Calculated properties

chalcopyrite CdSiAs$_{2}$ was studied in the study of doping limits (r2SCAN+rVV10, against HSE06's band edges), where its E$_{F}$ − E$_{V}$ at the p-type doping limit equals -0.37 eV and its n-type doping limit below the conduction band minimum equals 0.12 eV. Within r2SCAN, trigonal LiAgF$_{6}$ [P$\bar{3}$1c] is found to have a r2SCAN high-frequency relative permittivity of 2.96.